DFT results

Ti2Fe3Sb2 in R3m, (11-20) surface, 4.2 Å film / HSE06 hybrid DFT (remark: doubtful: it includes the strain energy of another functional's geometry) / surface energy: 1.9 J/m²
pyrite-type SnN2, (001) facet, 5.1 Å film / HSE12s / computed band gap: 1.2 eV
Ti3Ir4In in P4/mmm, neutral Va_Ti (site 2 of 3), 32-atom cell / HSE06 hybrid DFT / density of states within about 0.4 eV of the Fermi level: 0.317 states/eV per atom
Al5AsSb4 in Imm2 / DFT (PBEsol) / energy of formation: -0.2 eV per atom